Calculated properties

Crystal & Space group & Method & G-modulus [GPa] & Young's modulus E [GPa] & Lateral contraction ratio ν & Density ρ [g/cc] & Bulk modulus under hydrostatic loading [GPa] & Universal anisotropy \\
\hline
tetragonal HfRh$_4$Zn$_2$In & P4/mmm & r²SCAN & 80.8 & 212 & 0.31 & 11.6 & 191 & 0.23 \\
orthorhombic disulphur dichloride & Fdd2 & r2SCAN+rVV10 & 5.4 & 13.7 & 0.27 & 2.12 & 9.9 & 0.82 \\
monoclinic Sr$_2$Zn$_3$Al & Cm & r²SCAN & 22.3 & 56.3 & 0.26 & 4.58 & 38.6 & 0.85 \\
hexagonal Ca$_3$RhIn$_3$Sn$_2$ & P-62m & r²SCAN & 31.6 & 80.1 & 0.27 & 5.92 & 57.1 & 0.34 \\
cubic BaSr$_7$Nb$_8$O$_{24}$ & Pm-3m & r²SCAN & 86.8 & 224 & 0.29 & 5.89 & 177 & 0.32 \\
PdCr2Te6 & P-31m & r2SCAN+rVV10 & 12.3 & 33.3 & 0.36 & 7.00 & 35.6 & 1.8 \\
orthorhombic La$_2$Ni$_2$Zn & Cmmm & r²SCAN & 18.8 & 51.3 & 0.36 & 7.15 & 61.1 & 0.76 \\
orthorhombic barium hexafluorohafnate & Cmme & r²SCAN & 28.6 & 75.2 & 0.31 & 6.01 & 58.7 & 4.0 \\
tetragonal CaRu$_4$Sn$_6$ & I-42m & r²SCAN & 55.9 & 145 & 0.30 & 8.23 & 121 & 0.11 \\
tetragonal La$_3$Ti$_2$N$_6$ & I4/mmm & r²SCAN & 77.8 & 201 & 0.29 & 6.19 & 163 & 0.05 \\
Ca2InBi4 & I4/mmm & r2SCAN+rVV10 & 15.9 & 42.6 & 0.33 & 7.74 & 42.2 & 0.79 \\
CaHf2WO8 & Cmmm & r²SCAN & 88.9 & 232 & 0.30 & 7.77 & 194 & 1.9 \\
Sr4GeAs4 & P-43n & r2SCAN+rVV10 & 29.6 & 73.5 & 0.24 & 4.59 & 47.6 & 0.13 \\
tetragonal Rh$_2$AuGa & P4/mmm & r²SCAN & 69.2 & 186 & 0.34 & 13.4 & 198 & 0.54 \\
Pd2AlSn4 & R-3m & r²SCAN & 28.3 & 76.5 & 0.35 & 7.72 & 85.4 & 0.61 \\
orthorhombic Nb$_3$CoB$_7$ & Cmcm & r²SCAN & 195 & 477 & 0.23 & 6.89 & 289 & 0.01 \\
CeRuSn & C2/m & r²SCAN & 42.9 & 111 & 0.29 & 8.71 & 85.0 & 0.39 \\
Ca2Pd3Sb2 & C2/m & r²SCAN & 23.3 & 63.6 & 0.36 & 7.01 & 76.8 & 1.2 \\
monoclinic CaTi$_2$TeO$_8$ & C2/m & r²SCAN & 64.2 & 157 & 0.23 & 4.47 & 62.4 & 4.3 \\
tetragonal YCuAuGa$_2$ & P4/nmm & r²SCAN & 40.0 & 107 & 0.33 & 9.00 & 107 & 0.40 \\
monoclinic SrCa$_8$Ir$_2$ & C2/m & r²SCAN & 10.0 & 25.6 & 0.29 & 3.45 & 17.6 & 3.4 \\
tetragonal Ca$_2$Zn & I4/mmm & r²SCAN & 18.2 & 44.5 & 0.22 & 2.66 & 26.5 & 0.12 \\
tetragonal BaCu$_5$ZnP$_2$ & P4/mmm & r²SCAN & 35.7 & 93.9 & 0.32 & 6.64 & 84.8 & 2.2 \\
tetragonal BaAl$_2$Te$_4$ & P4/nbm & r2SCAN+rVV10 & 15.9 & 39.7 & 0.25 & 4.75 & 25.9 & 0.25 \\